First-principles data

| Crystal | System | Theory | Remark | Highest filled level relative to the vacuum (on the atom's side) [eV] | Lowest empty level relative to the vacuum (on the atom's side) [eV] |
|---|---|---|---|---|---|
| Y adatom on a free-standing 1H-MoSe2 monolayer with two neighbouring V_Se2 column vacancies, top and bottom Se missing in each | where it lands, in a periodic sheet of 77 atoms | HSE06+rVV10 on r2SCAN+rVV10 geometries | - | -5.03 | -3.92 |
| one Cd atom on free-standing monolayer 1T-PtS2 with one S vacancy in the upper face | where it lands from above, in a periodic sheet of 47 atoms | r2SCAN+rVV10 | - | -5.45 | -4.74 |
| one Sr atom on free-standing pristine monolayer 1T-HfS2 | where it lands, in a periodic sheet of 48 atoms | HSE06+rVV10 on r2SCAN+rVV10 geometries | the spin state depends on the k-mesh | -3.72 | -3.45 |
| individual Sc atom on a free-standing 1H-WS2 membrane with a hole of one W atom and the six S atoms bonded to it | where it lands, in a periodic sheet of 74 atoms | r2SCAN+rVV10 | - | -5.68 | -5.28 |
| one Sc atom on free-standing pristine monolayer 1T-HfS2 | where it lands, in a periodic sheet of 48 atoms | r2SCAN+rVV10 | the spin state depends on the k-mesh | -4.54 | -4.25 |
| individual Zr atom on a free-standing 1H-WS2 membrane with a hole of one W atom and the six S atoms bonded to it | where it lands, in a periodic sheet of 74 atoms | r2SCAN+rVV10 | - | -5.56 | -5.26 |
| one Ga atom on free-standing monolayer 1H-WSe2 with two neighbouring empty Se columns | where it lands, in a periodic sheet of 77 atoms | r2SCAN+rVV10 | - | -5.13 | -4.63 |
| one Re atom on free-standing monolayer 1H-WS2 with two neighbouring empty S columns | where it lands, in a periodic sheet of 77 atoms | HSE06+rVV10 on r2SCAN+rVV10 geometries | - | -5.49 | -4.46 |
| one Pb atom on free-standing monolayer 1T-HfS2 with one S vacancy in the upper face | where it lands from above, in a periodic sheet of 47 atoms | r2SCAN+rVV10 | the spin state depends on the k-mesh | -4.86 | -4.77 |
| individual Cs atom on a free-standing 1H-MoSe2 membrane with a hole of one Mo atom and the six Se atoms bonded to it | where it lands, in a periodic sheet of 74 atoms | r2SCAN+rVV10 | - | -4.92 | -4.67 |
| one Y atom on free-standing monolayer 1H-WS2 with O in place of one S of the upper face | where it lands from above, in a periodic sheet of 81 atoms | HSE06+rVV10 on r2SCAN+rVV10 geometries | - | -3.87 | -3.35 |
| individual Cd atom on a free-standing 1H-WSe2 membrane with a hole of one W atom and the six Se atoms bonded to it | where it lands, in a periodic sheet of 74 atoms | r2SCAN+rVV10 | - | -5.26 | -5.06 |